compound  case  functional  mean Bader charge of Ca [e]  mean Bader charge of Zr [e]  mean Bader charge of O [e]
polar orthorhombic ZrO₂ (space group 29) with cation-site Ca at 3.12% and compensating O vacancies on 1.56% of the O sublattice  Zr₃₁CaO₆₃ SQS supercell, one configuration, matched to the polar phase's (001) plane at +1% biaxial strain, own lowest-energy orientation  r2SCAN+rVV10  1.58  2.69  -1.35